Computed values

At the ωB97X-D3(BJ) level, gaseous MoCl3(NH2)⁻ (quartet, anion of: amidotrichloromolybdenum) shows a minimum center–ligand bond length r(Mo–Cl) of 2.346 Å, a longest Mo–Cl distance from the central atom to a ligand of 2.404 Å, a distance between Mo and N of 1.933 Å, a smallest chlorine–molybdenum–chlorine angle of 97 °, a maximum Cl-Mo-Cl angle of 157 ° and a smallest Cl–Mo–N bond angle of 93 °.
According to ωB97X-D3(BJ), gaseous MoCl4(NH2) (name: amidotetrachloromolybdenum) has a minimum center–ligand bond length r(Mo–Cl) of 2.234 Å, a longest Mo–Cl distance from the central atom to a ligand of 2.299 Å, a distance between Mo and N of 1.864 Å, a smallest chlorine–molybdenum–chlorine angle of 91 °, a maximum Cl-Mo-Cl angle of 174 ° and a smallest Cl–Mo–N bond angle of 87 °.
At the ωB97X-D3(BJ) level, gaseous MoCl5(OH)⁺ (doublet, rearranged, cation of: pentachloro(hydroxo)molybdenum) shows a Mo-Cl distance (min.) of 2.187 Å and a distance between Mo and O of 1.782 Å.
At the PBE0-D3(BJ) level, gaseous MoCl4(PMe3)2 shows a shortest centre–ligand Mo–Cl bond length of 2.336 Å, a maximum Mo-Cl distance between the central atom and its ligands of 2.349 Å, a Mo-P bond length (central atom to ligand) of 2.542 Å, an IAO atomic charge at the Mo center of 0.98 e and a Bader charge of the central Mo atom of 1.78 e.